We ran r²SCAN on Hf₃MoZn₂ (Cmmm) and found that its cell volume per atom is 18.0 Å³/atom.